Computed values

1. Sc<sub>2</sub>HfTiIr<sub>4</sub> (110) surface (space group I4/mmm): RPBE DFT-RPBE CO adsorption energy -1.68 eV
2. RhTi<sub>3</sub>V<sub>4</sub>S<sub>14</sub> (0001) surface (space group P3): RPBE DFT-RPBE CO adsorption energy -1.22 eV
3. Zn<sub>3</sub>RuW<sub>4</sub>O<sub>16</sub> (010) surface (space group P2/c): RPBE DFT-RPBE CO adsorption energy -2.33 eV, DFT-RPBE H<sub>2</sub>O adsorption energy -0.83 eV, ΔE_CO* − ΔE_H<sub>2</sub>O* calculated with RPBE -1.50 eV
4. Sn<sub>2</sub>AsTe (001) surface (space group P2/m): RPBE DFT-RPBE CO adsorption energy -0.01 eV, DFT-RPBE COOH adsorption energy 0.16 eV, ΔE_CO* − ΔE_COOH* calculated with RPBE -0.16 eV